DFT results

At the r2SCAN level, an O atom (bonded to 1 Ga and 2 Zn; 3.28 Å from the defect) at an O vacancy holding one H (charge +1; as H on metal; the missing O was bonded to 1 Ga and 3 Zn; nearest metals Zn at 1.7 Å, Zn at 2.0 Å, Ga at 2.1 Å, Zn at 2.9 Å and Ga at 3.4 Å) in amorphous Ga-Zn oxide (Ga:Zn = 1:1) (remark: not checked against measurements; a learned potential made the glass; without the cell's charged background, about 0.2 eV higher per unit of positive charge; with the core hole its sign may differ) shows an initial-state contribution to the O 1s binding energy shift from the average over O atoms in the defect-free film of -0.19 eV and an initial-state O 1s core-level binding energy shift relative to the same atom in the defect-free structure of 0.21 eV. According to r2SCAN, an O atom (bonded to 2 In and 2 Zn; 2.98 Å from the defect) at interstitial H (charge -1; as a hydroxyl; nearest metals Zn at 2.3 Å, In at 2.5 Å, In at 2.7 Å, In at 2.8 Å and In at 2.9 Å) in amorphous indium-zinc oxide (2:1 In:Zn) (remark: not checked against measurements; a learned potential made the glass; it may ionize in a larger cell; metals trap two of the electrons, and in HSE06 such forms are almost never as stable as charge +1; without the cell's charged background, about 0.2 eV higher per unit of positive charge; with the core hole its sign may differ) has an initial-state contribution to the O 1s binding energy shift from the average over O atoms in the defect-free film of -0.02 eV and an initial-state O 1s core-level binding energy shift relative to the same atom in the defect-free structure of -0.32 eV. According to r2SCAN, an O atom (bonded to 1 In, 1 Ga and 1 Zn; to 1 In, 1 Ga and 2 Zn without the defect; 3.72 Å from the defect) at interstitial H (charge +1; as a hydroxyl; nearest metals Zn at 2.3 Å, Zn at 2.5 Å, Ga at 2.7 Å, Ga at 3.0 Å and In at 3.0 Å) in non-crystalline InGaZnO4 formed by cooling at 270 kelvin per picosecond (remark: not checked against measurements; a learned potential made the glass; without the cell's charged background, about 0.2 eV higher per unit of positive charge; with the core hole its sign may differ) has an initial-state contribution to the O 1s binding energy shift from the average over O atoms in the defect-free film of -0.10 eV and an initial-state O 1s core-level binding energy shift relative to the same atom in the defect-free structure of -0.04 eV. According to r2SCAN, an O atom (neighbours Ga at 1.86 Å (which has 4 O), Ga at 1.93 Å (5 O), In at 2.06 Å (5 O); 3.76 Å from the defect) at an O vacancy (charge 0; the missing O was bonded to 3 Ga; nearest metals Ga at 1.5 Å, Ga at 1.6 Å, Ga at 2.3 Å, In at 3.5 Å and Ga at 3.7 Å) in amorphous indium-gallium oxide (1:5 In:Ga) (remark: not checked against measurements; a learned potential made the glass; with the core hole its sign may differ) has an initial-state contribution to the O 1s binding energy shift from the average over O atoms in the defect-free film of -0.22 eV and an initial-state O 1s core-level binding energy shift relative to the same atom in the defect-free structure of -0.59 eV. According to r2SCAN, an O atom (bonded to 3 Ga; 3.10 Å from the defect) at interstitial H (charge +1; as a hydroxyl; nearest metals Ga at 2.5 Å, Ga at 2.6 Å, Ga at 3.1 Å, Ga at 3.4 Å and Ga at 3.5 Å) in amorphous gallium-zinc oxide (5:1 Ga:Zn) (remark: not checked against measurements; a learned potential made the glass; without the cell's charged background, about 0.2 eV higher per unit of positive charge; with the core hole its sign may differ) has an initial-state contribution to the O 1s binding energy shift from the average over O atoms in the defect-free film of 0.34 eV and an initial-state O 1s core-level binding energy shift relative to the same atom in the defect-free structure of 0.10 eV. At the r2SCAN level, an O atom (bonded to 1 In and 3 Ga; 3.11 Å from the defect) at an O vacancy holding two H (charge +2; as one H on metal and a hydroxyl; the missing O was bonded to 3 Ga; nearest metals Ga at 1.8 Å, Ga at 2.3 Å, Ga at 2.7 Å, Ga at 3.0 Å and Ga at 3.0 Å) in amorphous indium-gallium oxide (1:2 In:Ga) (remark: not checked against measurements; a learned potential made the glass; without the cell's charged background, about 0.2 eV higher per unit of positive charge; with the core hole its sign may differ) shows an initial-state contribution to the O 1s binding energy shift from the average over O atoms in the defect-free film of 0.51 eV and an initial-state O 1s core-level binding energy shift relative to the same atom in the defect-free structure of -0.22 eV. At the r2SCAN level, an O atom (bonded to 2 Ga and 1 Zn; 3.68 Å from the defect) at an O vacancy (charge 0; the missing O was bonded to 1 In, 1 Ga and 1 Zn; nearest metals Ga at 1.6 Å, Zn at 1.8 Å, In at 2.5 Å, Zn at 3.2 Å and Ga at 3.3 Å) in amorphous In-Ga-Zn oxide (In:Ga:Zn = 1:2:1) (remark: not checked against measurements; a learned potential made the glass; with the core hole its sign may differ) shows an initial-state contribution to the O 1s binding energy shift from the average over O atoms in the defect-free film of 0.09 eV and an initial-state O 1s core-level binding energy shift relative to the same atom in the defect-free structure of -0.01 eV. At the r2SCAN level, an O atom (bonded to 1 In and 2 Ga; 2.85 Å from the defect) at interstitial H (charge +1; as a hydroxyl; nearest metals Ga at 2.4 Å, Ga at 2.5 Å, Ga at 2.9 Å, Ga at 2.9 Å and In at 3.4 Å) in amorphous In-Ga-Zn-O (In:Ga:Zn = 2:3:1) (remark: not checked against measurements; a learned potential made the glass; without the cell's charged background, about 0.2 eV higher per unit of positive charge; with the core hole its sign may differ) shows an initial-state contribution to the O 1s binding energy shift from the average over O atoms in the defect-free film of 0.20 eV and an initial-state O 1s core-level binding energy shift relative to the same atom in the defect-free structure of -0.18 eV.